First-principles data

| compound | space group | system | measured | functional | remark | result |
|---|---|---|---|---|---|---|
| zircon (ZrSiO₄) | - | - | band gap 6.5 eV (body-centred tetragonal, approximate experimental value) | r2SCAN0 | - | calculated largest energy gap near the Fermi level 7.684 eV; calculated energy gap between occupied and unoccupied states 7.684 eV |
| SrCa₂As₂ | P3̄m1, #164 | substitutional Lu on the Ca site, 1 of 12 replaced | - | HSE06 hybrid DFT | - | calculated largest energy gap near the Fermi level 2.183 eV; calculated energy gap between occupied and unoccupied states 0.000 eV |
| SrW₂O₆ | C2/m, #12 | neutral O-site vacancy (site 1 of 2), 27-site supercell | - | r2SCAN+rVV10 | doubtful | calculated largest energy gap near the Fermi level 1.069 eV |
| Cs2CaCd2Te4 | P-1 | - | - | HSE06 hybrid DFT | - | calculated largest energy gap near the Fermi level 2.363 eV; calculated energy gap between occupied and unoccupied states 2.363 eV |
| wolframite-type ScTaO₄ | P2/c, #13 | - | - | HISS | - | calculated largest energy gap near the Fermi level 6.686 eV; calculated energy gap between occupied and unoccupied states 6.686 eV |
| HfSnO₄ | P4̄2₁m, #113 | substitutional Ge on the Sn site, 1 of 4 replaced | - | MS-PBEl | - | calculated largest energy gap near the Fermi level 2.851 eV; calculated energy gap between occupied and unoccupied states 2.851 eV |
| ordered In₀.₇₅Al₀.₂₅N | Pc, #7 | - | - | HSE06 hybrid DFT | - | calculated largest energy gap near the Fermi level 1.499 eV; calculated energy gap between occupied and unoccupied states 1.499 eV |
| YCd2BiO6 | R3 | neutral Cd vacancy (site 1 of 2), 40-atom cell | - | TASK | - | calculated largest energy gap near the Fermi level 2.163 eV; calculated energy gap between occupied and unoccupied states 0.000 eV |
| AgCuFe2O4 | P-6m2 | neutral O vacancy (3-fold site), 32-atom cell | - | HSE06 hybrid DFT | - | calculated largest energy gap near the Fermi level 0.639 eV; calculated energy gap between occupied and unoccupied states 0.458 eV; M_tot per cell 34 μ_B; largest atomic spin magnetic moment 4.214 μ_B |
| ordered Ge₁.₅Si₁.₅N₄ | P3, #143 | - | - | PBE0@PBE | - | calculated largest energy gap near the Fermi level 5.695 eV; calculated energy gap between occupied and unoccupied states 5.695 eV |
| In₃Al₃NP₅ | P3m1, #156 | - | - | HSE06 hybrid DFT | - | calculated largest energy gap near the Fermi level 0.237 eV; calculated energy gap between occupied and unoccupied states 0.237 eV |
| CdHg2S2Se | Cmc21 | Te substituting for S, 1 in 12 | - | HSE06 hybrid DFT | - | calculated largest energy gap near the Fermi level 0.707 eV; calculated energy gap between occupied and unoccupied states 0.707 eV |
| CdTiTeO₆ | P312, #149 | neutral O-site vacancy, 27-site supercell | - | HISS | - | calculated largest energy gap near the Fermi level 3.672 eV; calculated energy gap between occupied and unoccupied states 3.672 eV |
| ordered In₀.₄Al₀.₆As₀.₆Sb₀.₄ | Imm2, #44 | - | - | DFT (PBEsol) | - | calculated largest energy gap near the Fermi level 0.343 eV; calculated energy gap between occupied and unoccupied states 0.343 eV |
| SnSi5Ge6 | P2 | P substituting for Ge (next to 3 Si and 1 Sn), 1 in 12 | - | HSE06 hybrid DFT | - | calculated largest energy gap near the Fermi level 0.672 eV; calculated energy gap between occupied and unoccupied states 0.000 eV |
| Bi₂Si₃O₉ | P6₃/m, #176 | - | - | DFT-LDA | - | calculated largest energy gap near the Fermi level 3.690 eV; calculated energy gap between occupied and unoccupied states 3.690 eV |